First-principles data

gaseous ZrMeF3⁻, doublet, anion of: trifluoro(methyl)zirconium by ωB97X-D3(BJ) -> vibrational zero-point energy 1.052 eV, lowest harmonic frequency 96 cm⁻¹, largest harmonic wavenumber 3097 cm⁻¹
intermetallic Sc₂RuIn [P4/mmm, No. 123] by LAK (remark: not checked against measurements) -> (ρ₀λ)_a, constant mean free path 24.1 ×10⁻¹⁶ Ω m², resistivity–mean free path product for transport along c, constant-λ approximation 12.9 ×10⁻¹⁶ Ω m², (ρ₀λ)_avg, average over transport directions, constant mean free path 18.7 ×10⁻¹⁶ Ω m²
gas-phase ligand exchange InCp + AlCl3 → InCl + AlCpCl2 by collision-limit rate theory on PW6B95-D3(BJ)//ωB97X-D3(BJ) (remark: not checked against measurements; no saddle was found, and the real rate may be far lower; one step's saddle wasn't found in DFT) -> decadic logarithm of an upper limit on the reaction rate constant in cm³ per molecule per second at 100 °C in the high-pressure limit -11.4, decadic logarithm of an upper limit on the reaction rate constant in cm³ per molecule per second at 200 °C in the high-pressure limit -10.8, decadic logarithm of an upper limit on the reaction rate constant in cm³ per molecule per second at 300 °C in the high-pressure limit -10.5, decadic logarithm of an upper limit on the reaction rate constant in cm³ per molecule per second at 400 °C in the high-pressure limit -10.3
H_i defect in amorphous In-Zn oxide, cation ratio In:Zn = 1:1, 162-atom supercell, sample 2 by r²SCAN (remark: a learned potential made the glass; not checked against measurements; the RPA puts such levels lower in energy; the trap may ionise in a larger cell) -> E_c − E(+1/-1), lowest-energy site for each charge state -0.81 eV